AgAl3 [P4/nmm], (1 0 0) slab, 8.6 Å film by HISS => work function 4.0 eV
FePtNi, film, in (100) orientation,, about 8 Å thick (on the ordered crystal's own axes) by optB86b-vdW => work function 5.2 eV
Sc2HfGe2 [P4/mbm], (1 0 0) slab, 14.2 Å film by HSE06 => work function 3.6 eV
NbW2Mo [F-43m], (1 1 0) slab, 4.5 Å film by r2SCAN+SOC => work function 4.4 eV
Fe8Al2Si [C2/m], (0 0 1) slab, 5.3 Å film by r²SCAN => work function 3.8 eV
Ca3Zn2Si4 [C2/m], (0 1 0) slab, 4.1 Å film by SOGGA => work function 3.6 eV
Hf4GeC2Bi [P-6m2], (11-20) slab, 6.7 Å film by HSE06 => work function 3.7 eV
BaSr2Ag6 [P6/mmm], (10-10) slab, 21.4 Å film by HISS => work function 3.2 eV